Simulation summary

| crystal | space group | functional | heat of formation [eV per atom] |
|---|---|---|---|
| Ta4MoFe | P4/mmm, no. 123 | r²SCAN | -0.10 |
| ordered MgTe0.8Se0.2 | I4/mmm, no. 139 | r²SCAN | -1.06 |
| AgSbS | Pnma, no. 62 | r2SCAN+rVV10 | -0.10 |
| SrAl2Sb2O7 | R-3 | r²SCAN | -2.54 |
| PdGa2 | Fm-3m, no. 225 | r²SCAN | -0.44 |
| Ti6AuIn | Pm-3, no. 200 | GGA-PBEsol | -0.28 |
| Mg4TeSe3 | Pmn21 | r2SCAN+rVV10 | -1.34 |
| Li3MnSbO6 | C2 | r2SCAN+U | -2.04 |
| AgGaTeSe | I2_12_12_1, no. 24 | r2SCAN+rVV10 | -0.39 |
| Na2SiTe4 | P2_1/c, no. 14 | HSEsol | -0.52 |
| CaFeO(AsO4) | P2_12_12_1, no. 19 | HSE | -1.98 |
| LiTcO4·3H2O | P6_3mc, no. 186 | r2SCAN+rVV10 | -1.37 |
| K2MoF5 | C2/c | r2SCAN+U | -2.97 |
| copper silver sulfide | Pnma, no. 62 | HSE06+D3 | -0.17 |
| TmPd5As | P4/mmm, no. 123 | r²SCAN | -0.78 |
| LuCoAl | Amm2, no. 38 | r²SCAN | -0.39 |
| BaCd | Pm-3m | r²SCAN | -0.34 |
| Mn2Co5SiB2 | P4/mbm, no. 127 | r²SCAN | -0.35 |
| CeMn2Si2 | I4/mmm, no. 139 | r²SCAN | -0.61 |
| RhPt3 | I4/mmm, no. 139 | r²SCAN | -0.03 |
| LaMg5Hg2 | Immm, no. 71 | r²SCAN | -0.30 |
| chalcopyrite BeSiP2 | - | LAK | -0.45 |
| CdV2O4 | Fd-3m, no. 227 | r²SCAN | -2.26 |
| Y4Zr3O12 | P-1, no. 2 | r²SCAN | -3.84 |
| Ti2Co5SiB2 | P4/mbm, no. 127 | r²SCAN | -0.55 |
| CaCuBi | P6_3/mmc, no. 194 | r²SCAN | -0.58 |
| Ga4TiO8 | C2/m, no. 12 | HSE | -2.25 |
| VCo2B4 | Immm, no. 71 | r2SCAN+rVV10 | -0.53 |
| YMn6Ge6 | P6/mmm | r²SCAN | -0.28 |
| NaBaPS4 | P21/m | r2SCAN+rVV10 | -1.31 |
| CuTi4Se8 | P-3m1, no. 164 | GGA-PBEsol | -1.05 |
| AgZnInTe3 | C222_1, no. 20 | r2SCAN+rVV10 | -0.39 |